Simulation summary

Compound & Case & Theory & Remark & log10 of the desorption rate constant in s⁻¹ at 200 °C & log10 of the desorption rate constant in s⁻¹ at 300 °C & log10 of the desorption rate constant in s⁻¹ at 400 °C \\
\hline
TiF$_{3}$ on Si/Ti-terminated Ti$_{5}$Si$_{3}$(0001) & - & detailed balance with unit sticking on optB88-vdW//rev-vdW-DF2 & the same calculation in rev-vdW-DF2 missed its lab check on binding energies; the program warned about an electronic state & -18.8 & -12.4 & -8.0 \\
AlI on Al-terminated NiAl(100) & - & detailed balance with unit sticking on RPBE//rev-vdW-DF2 & the same calculation in rev-vdW-DF2 missed its lab check on binding energies & -10.0 & -5.5 & -2.3 \\
AlH2(N(CH3)2) adsorbed on Al/Cu-terminated η2-CuAl(001) (axes b < c < a) & - & detailed balance with unit sticking on RPBE//rev-vdW-DF2 & the same calculation in rev-vdW-DF2 missed its lab check on binding energies & 2.1 & 4.8 & 6.8 \\
Al(Me-amd)Cl$_{2}$ surface species on Al/Ru-terminated RuAl(110) & Me-amd: N,N'-dimethylacetamidinate & detailed balance with unit sticking on optB88-vdW//rev-vdW-DF2 & the same calculation in rev-vdW-DF2 missed its lab check on binding energies & -2.7 & 1.2 & 4.0 \\
Al(CH3CH(CH2)CH3)2(iPr-amd) adsorbed on Al-terminated Ni2Al3(10-11) & iPr-amd: N,N'-diisopropylacetamidinate & detailed balance with unit sticking on optB88-vdW//rev-vdW-DF2 & the same calculation in rev-vdW-DF2 missed its lab check on binding energies; some starts fell apart, so it may be short-lived & 2.7 & 6.1 & 8.4 \\
adsorbed 1,3-C6H8 (cyclohexadiene) on Rh(100) & chd: 1,3-cyclohexadiene & detailed balance with unit sticking on optB88-vdW//rev-vdW-DF2 & the same calculation in rev-vdW-DF2 missed its lab check on binding energies & -9.4 & -4.6 & -1.3 \\